the gas-phase reaction C2H6 → 2 CH3 by a collision-limit estimate on CCSD(T)//PBE0-D3(BJ) with Lindemann falloff (remark: not checked against measurements) => log10 of an upper bound on the rate constant in s⁻¹ at 300 °C, in 100 Pa of N₂ -16.8